Compound & Symmetry & System & Method & Remark & Result \\
\hline
the reaction SiH2CH3* → SiHCH3* + H* on Si/Ti-terminated Ti5Si3(0001) & - & - & harmonic transition-state theory on RPBE//rev-vdW-DF2 & the program warned about an electronic state & log10 k$_{fwd}$ (s⁻¹) at 200 °C 4.3; log10 k$_{fwd}$ (s⁻¹) at 300 °C 5.8; log10 k$_{fwd}$ (s⁻¹) at 400 °C 6.9; common logarithm of the rate constant of the back reaction in s⁻¹ per site, at 300 °C and unit coverages 1.9 \\
Ru$_2$Al$_3$ & I4/mmm, no. 139 & Y at the Ru position (Y$_\text{Ru}$) & RPBE on r²SCAN geometries & not checked against measurements & dissolution energy of Y with elemental bulk Y and Ru as reference states 2.56 eV \\